compound & space group & case & method & remark & result \\
\hline
rhombohedral Mg2Zn2S3Te & R3m & in the Mg2Cd2S3Te lattice & MACE-MPA-0+D3(BJ) (machine-learned potential) & - & VRH shear modulus G 18.43 GPa; modulus of elasticity (Hill average) 45.27 GPa; C11 50.77 GPa; C12 13.87 GPa; C13 12.28 GPa; C33 74.18 GPa \\
orthorhombic Ag2FeGeSe4 & Pmn21 & - & SevenNet-0 (machine-learned potential) & not the ground state & VRH shear modulus G 9.83 GPa; modulus of elasticity (Hill average) 26.94 GPa; νH 0.371; longitudinal sound speed in the polycrystalline material 2.975 km s⁻¹; polycrystalline transverse sound velocity 1.348 km s⁻¹; elastic Debye temperature θD 154.0 K \\
orthorhombic V2MoSi & Ama2 & - & SevenNet-0 (machine-learned potential) & - & VRH shear modulus G 60.31 GPa; modulus of elasticity (Hill average) 165.4 GPa; νH 0.371; longitudinal sound speed in the polycrystalline material 6.550 km s⁻¹; polycrystalline transverse sound velocity 2.964 km s⁻¹; elastic Debye temperature θD 416.2 K \\
cubic CsGaCl3 & Pm-3m & starting from the Pm-3m structure & SevenNet-0 (machine-learned potential) & - & VRH shear modulus G 13.72 GPa; modulus of elasticity (Hill average) 35.20 GPa; C11 44.20 GPa; C12 18.42 GPa; C44 14.30 GPa; νH 0.283 \\
CsCrSb2S7 & C2 & - & SevenNet-l3i5 (machine-learned potential) & - & VRH shear modulus G 5.47 GPa; modulus of elasticity (Hill average) 13.91 GPa; νH 0.270; longitudinal sound speed in the polycrystalline material 2.404 km s⁻¹; polycrystalline transverse sound velocity 1.349 km s⁻¹; elastic Debye temperature θD 139.7 K \\
MgZrTe2 & P63/mmc & - & PET-OMat-S (machine-learned potential) & - & VRH shear modulus G 37.72 GPa; modulus of elasticity (Hill average) 93.58 GPa; C11 106.2 GPa; C12 32.58 GPa; C13 41.91 GPa; C33 95.48 GPa \\
rhombohedral calcium hafnium sulfide & R-3 & - & MACE-MPA-0 (machine-learned potential) & - & VRH shear modulus G 24.30 GPa; modulus of elasticity (Hill average) 64.25 GPa; C11 101.7 GPa; C12 54.13 GPa; C13 38.95 GPa; C33 81.58 GPa \\
orthorhombic Fe2Co5 & Immm & - & EAM (force field) & - & VRH shear modulus G 48.29 GPa; modulus of elasticity (Hill average) 131.7 GPa; νH 0.363; longitudinal sound speed in the polycrystalline material 5.125 km s⁻¹; polycrystalline transverse sound velocity 2.373 km s⁻¹; elastic Debye temperature θD 355.3 K \\
hexagonal TiZnAl & P63/mmc & - & PBEsol & - & VRH shear modulus G 88.03 GPa; modulus of elasticity (Hill average) 211.8 GPa; C11 238.6 GPa; C12 71.92 GPa; C13 61.86 GPa; C33 205.5 GPa \\
rhombohedral CdSnBr6 & R-3 & - & PET-OMAD-S (machine-learned potential) & - & VRH shear modulus G 12.43 GPa; modulus of elasticity (Hill average) 31.67 GPa; C11 35.48 GPa; C12 11.22 GPa; C13 18.40 GPa; C33 49.12 GPa \\
monoclinic Hf2Ti4AuSb & Pm & - & PET-OMat-S (machine-learned potential) & - & VRH shear modulus G 59.75 GPa; modulus of elasticity (Hill average) 153.7 GPa; νH 0.286; longitudinal sound speed in the polycrystalline material 4.536 km s⁻¹; polycrystalline transverse sound velocity 2.482 km s⁻¹; elastic Debye temperature θD 311.2 K \\
monoclinic Rh2I5Br & Cm & - & rev-vdW-DF2 & - & VRH shear modulus G 10.41 GPa; modulus of elasticity (Hill average) 26.55 GPa; νH 0.275 \\